Task: estimate the r²SCAN+rVV10 result for the band of the Si-H stretch of SiH bonded to two Cl and Si (one mode per cell) at the reacting site after the step SiH2Cl2(g) → SiHCl2* + H* (at the two atoms of one dimer (bare Si and bare Si)) on clean (2 × 1) Si(001) surface (2.4 nm² supercell) (remark: the product may have lower forms).
Answer: harm. freq. 2206 1/cm, Morse-estimated fundamental ν01 2125 1/cm and harmonic freq. (deuterated, H → D) 1587 1/cm

Task: estimate the r²SCAN+rVV10 result for the band of the antisymmetric Mo-Cl stretch of Cl bonded to Mo (mixed with the skeletal bend at Mo bonded to four Cl and two O; skeletal bend at Si bonded to four O; 2 modes per cell) at the reacting site before the step O-H* + O-MoCl4* → (O)2MoCl3* + HCl (earlier: MoCl5 binds at O-H and loses Cl as HCl) on amorphous SiO2 with 4.1 OH per nm² (1.5 nm² cell) (remark: such values missed their lab check in r2SCAN+rVV10; one small patch, and a learned potential made the glass; less sure, as it couples to atoms that were held).
Answer: intensity-weighted mean harmonic frequency 338 1/cm and harmonic freq. (deuterated, H → D) 337 1/cm